Relaxed structures from a DFT study of the aqueous cleavage of the Si-Cl bond of Si(SiH3)3-Cl (a cluster model of silicon after a halogen's etch) by acid hydrolysis with H3O⁺; 4 further explicit waters

They can include metastable forms and fragments. Learned potentials proposed many of the starting structures.

The reactants' complex (1 Cl, 20 H, 5 O and 4 Si atoms, charge +1, singlet), relaxed in B3LYP-D4 in a continuum of water:
30
pbc="F F F"
Si 3.016 -1.126 -0.994
Si 1.945 0.933 -0.618
Si 0.679 1.737 -2.425
Si 1.02 1.169 1.527
Cl 3.532 2.395 -0.522
O -2.404 0.012 -0.28
O -0.339 -2.683 1.442
O -2.717 -1.321 1.875
O -2.313 2.551 0.211
O -0.137 -1.095 -0.779
H 4.485 -0.916 -1.081
H 2.737 -2.065 0.123
H 2.548 -1.736 -2.265
H -0.057 2.96 -2.002
H 1.614 2.108 -3.52
H -0.295 0.742 -2.934
H 0.597 2.582 1.715
H 2.088 0.864 2.516
H -0.134 0.277 1.773
H -2.622 -0.483 0.598
H -2.317 1.008 -0.082
H -1.492 -0.362 -0.559
H -0.366 -3.648 1.336
H -0.13 -1.751 -0.037
H -1.914 -1.893 1.821
H -3.473 -1.929 1.878
H -1.692 3.048 -0.346
H -2.054 2.762 1.123
H -0.166 -1.617 -1.596
H 0.358 -2.521 2.099

The products' complex (1 Cl, 20 H, 5 O and 4 Si atoms, charge +1, singlet), relaxed in B3LYP-D4 in a continuum of water:
30
pbc="F F F"
Si -1.132 -2.095 1.646
Si -0.633 0.196 1.87
Si 0.216 0.63 4.021
Si -2.573 1.461 1.471
Cl 2.636 -1.421 0.355
O -0.757 -1.091 -2.537
O 1.869 -1.237 -2.481
O 0.497 0.676 0.698
O 2.177 1.326 -2.982
O -0.121 1.321 -1.674
H -2.409 -2.374 2.358
H -0.075 -2.965 2.221
H -1.311 -2.441 0.209
H 0.472 2.082 4.214
H -0.775 0.178 5.034
H 1.488 -0.109 4.235
H -3.57 1.141 2.525
H -2.274 2.917 1.514
H -3.152 1.132 0.142
H 2.143 -1.342 -1.495
H -1.239 -1.649 -1.902
H -1.194 -1.22 -3.396
H 2.092 -0.285 -2.74
H 0.859 -1.298 -2.523
H 0.134 1.108 -0.692
H 1.275 0.057 0.592
H 2.936 1.763 -2.56
H 2.181 1.619 -3.91
H -0.502 0.462 -2.036
H 0.741 1.46 -2.176

An intermediate (1 Cl, 20 H, 5 O and 4 Si atoms, charge +1, singlet), relaxed in B3LYP-D4 in a continuum of water:
30
pbc="F F F"
Si 0.691 -1.378 3.177
Si -0.255 0.349 1.915
Si 1.115 1.667 0.549
Si -2.474 0.994 2.282
Cl 0.349 1.843 3.738
O -0.804 -0.936 0.454
O 1.217 -2.131 -0.882
O 1.863 0.918 -3.721
O -1.862 0.202 -1.758
O 0.216 -0.866 -2.95
H -0.041 -1.513 4.464
H 2.114 -1.067 3.47
H 0.638 -2.689 2.473
H 0.625 3.071 0.547
H 2.507 1.654 1.069
H 1.144 1.19 -0.86
H -2.88 0.62 3.661
H -3.418 0.347 1.329
H -2.602 2.467 2.131
H 0.658 -1.378 -2.198
H -1.289 -0.527 -0.311
H -0.062 -1.454 0.041
H 2.102 -1.844 -0.602
H 1.258 -3.1 -0.936
H 2.011 1.553 -2.999
H 1.534 1.451 -4.464
H -2.741 -0.067 -2.07
H -1.877 1.174 -1.729
H 0.867 -0.129 -3.266
H -0.603 -0.422 -2.557
